## atomic H adsorbed on Al-terminated RuAl(100) precovered with 2.5 (EtCp) per nm², surface cell area 1.61 nm²
rev-vdW-DF2 results
remark: this method missed its lab check on clean surfaces; the layer rearranges into a higher form than its reference, and a lower one may exist; the search may have missed a lower arrangement of the layer
formation energy relative to H2(g): 0.10 eV

## clean Ta(110), Ga atom (in CH3Ga; bonded to C, and to 3 Ta of the surface) of reacted GaMe3 (split into CH3Ga (on Ta) and 2 × CH3 (on Ta)), surface coverage 0.81 nm⁻²
r2SCAN+rVV10 results
remark: other products may be lower
r(Ga-C): 1.96 angstrom
minimum adsorbate–substrate bond length d(Ga–Ta): 2.67 angstrom
d_max(Ga–Ta) to the surface: 2.81 angstrom
height relative to the topmost heavy atom of the surface before adsorption: 2.1 angstrom

## surface of amorphous HfO2, initially bare, where 5.0 O per nm² are each replaced by 2 F, recoil ejection of HfF5 from the surface, HfF5 incl. shared ligands, outward surface-normal kick, 1 Hf-F, 4 F-Hf surface bonds, Hf 1.87 Å below the top atom, 1.19 nm² cell, 0 K
r²SCAN results
remark: a learned potential made the glass
Hf–F internuclear separation for the bond holding it to the surface before the recoil is applied: 2.02 angstrom
pre-kick mean F-Hf bond length to the surface: 2.17 angstrom
mean hafnium-fluorine bond length within the group before the kick: 2.02 angstrom
group Bader charge q_Bader before recoil: -0.81 e
Bader charge on the kicked Hf atom before the kick: 2.80 e
average Bader charge on the bonded F neighbours prior to recoil: -0.74 e

## CoAl (Pm-3m), random distribution of interstitial oxygen, c = 11.8/100 per lattice site, FM starting guess, static ions, averaged over current directions, 1/ρ = 1/ρ_↑ + 1/ρ_↓
PBEsol + Kubo-Greenwood results
remark: not checked against measurements; spin mixing could raise it; the interstitials may not be on their most stable site; another site could change it twofold or more; not fully relaxed
ρ_0: 220 uOhm cm
residual electrical resistivity normalized by defect concentration: 19 μΩ cm per % of sites